Computed values

Task: estimate the vdW-DF2 result for cubic TaRu$_3$ (space group Pm$\bar{3}$m, cubic).
Answer: formation enthalpy -0.2 eV/atom

Task: estimate the PET-OMat-S (machine-learned potential) result for CrTiMoN3 (space group P3m1).
Answer: formation enthalpy -0.8 eV/atom

Task: estimate the r2SCAN result for orthorhombic ScInN$_2$ (space group Amm2, orthorhombic).
Answer: formation enthalpy -1.0 eV/atom

Q: What does r2SCAN give for Sr2HfTiO6 (space group Amm2) (remark: doubtful: it includes the strain energy of another functional's geometry)?
A: The formation enthalpy is -3.6 eV/atom.

Q: What does MACE-MPA-0 (machine-learned potential) give for rhombohedral Pb$_2$SeTe (space group R$\bar{3}$m, rhombohedral)?
A: The formation enthalpy is -0.5 eV/atom.

Task: estimate the PBEsol result for monoclinic Ga$_6$P$_4$SbAs (space group Pm, monoclinic).
Answer: formation enthalpy -0.3 eV/atom

Task: estimate the optB88-vdW result for hexagonal Zr$_3$W$_2$Si$_3$ (space group P6$_3$/mcm, hexagonal) (remark: doubtful: it includes the strain energy of another functional's geometry).
Answer: formation enthalpy -0.6 eV/atom

Task: estimate the PBE+rVV10L result for trigonal WTaSe$_2$Te$_2$ (space group P3m1, trigonal).
Answer: formation enthalpy -0.4 eV/atom

Task: estimate the PBEsol result for InGaAl2O6 (space group Cm, monoclinic).
Answer: formation enthalpy -2.3 eV/atom

Task: estimate the PBE+D3(BJ) result for trigonal Au$_4$Ga$_4$SSe$_7$ (space group P3m1, trigonal).
Answer: formation enthalpy -0.1 eV/atom

Task: estimate the vdW-DF-cx result for trigonal Zr$_{10}$AlPb$_6$Sn (space group P$\bar{3}$1m, trigonal).
Answer: formation enthalpy -0.4 eV/atom

Task: estimate the PW91 result for wurtzite SiGe (space group P6$_3$mc, hexagonal).
Answer: formation enthalpy 0.0 eV/atom

Task: estimate the PBE+U result for rhombohedral Pb$_2$MnV$_6$O$_{18}$ (space group R3, rhombohedral).
Answer: formation enthalpy -2.2 eV/atom

Task: estimate the LDA result for trigonal CoAuIn$_3$ (space group P3m1, trigonal).
Answer: formation enthalpy -0.1 eV/atom

Task: estimate the LDA result for trigonal In$_2$CS (space group P3m1, trigonal).
Answer: formation enthalpy 0.2 eV/atom

Q: What does PBEsol give for MgSnO3 (space group Pnma)?
A: The formation enthalpy is -2.1 eV/atom.